Calculations on a Sb atom occupying a Te lattice site in ordered InTe0.25S0.75 [Pm] (substitution level 1/4) with DFT (r2SCAN) yield a substitution energy E_sub of 1.61 eV.
Calculations on Ni substituting for Zn in ZnIn2S2Se2 [P1] (1 in 5) with PET-OMat-S (machine-learned potential) yield a substitution energy E_sub of 1.77 eV.
Calculations on a Sb atom occupying a Sc lattice site in scandium carbide (Sc2C) [P-3m1] (substitution level 1/18) with DFT (r2SCAN) yield a substitution energy E_sub of 1.76 eV.
Calculations on an Ir atom occupying a Rh lattice site in RhPt3 intermetallic [I4/mmm] (substitution level 1/8) with MACE-MPA-0 (machine-learned potential) yield a substitution energy E_sub of 0.33 eV.
Calculations on K substituting for Na in elpasolite Cs2NaLaCl6 [Fm-3m] (1 in 4) with MACE-MPA-0+D3(BJ) (machine-learned potential) yield a substitution energy E_sub of 0.19 eV.
Calculations on an Y atom occupying a Sc lattice site in ScHfPd6 intermetallic [P6_3/mmc] (substitution level 1/4) with DFT (PBEsol) yield a substitution energy E_sub of 0.11 eV.
Calculations on a S atom occupying a Te lattice site (3-fold site) in AgTe3I [Pmna] (substitution level 1/24) with DFT (PBEsol) yield a substitution energy E_sub of 0.02 eV.
With DFT (PBEsol), we obtain for a Sn atom occupying a Nb lattice site in niobium sulfide (NbS) [P-3m1] (substitution level 1/18) a substitution energy E_sub of 3.47 eV.